{"compound": "monoclinic C4H7O3N", "space_group": "Pc", "method": "r²SCAN+rVV10 shifted to the HSE06 gap", "onset of direct absorption at 1 per μm [eV]": 6.84, "calculated onset above band gap [eV]": 0.14, "onset of direct absorption at 10 per μm [eV]": 7.08, "direct absorption at 589 nm [per μm]": 0.00, "efficiency of an ideal solar cell 0.5 μm thick by direct absorption [%]": 0.0}
{"compound": "monoclinic Y6Ga2S3", "space_group": "C2/m", "method": "r2SCAN", "electrons per atom (filled shells, S 3p)": 4.6, "band centre from the Fermi level (filled shells, S 3p) [eV]": -4.90}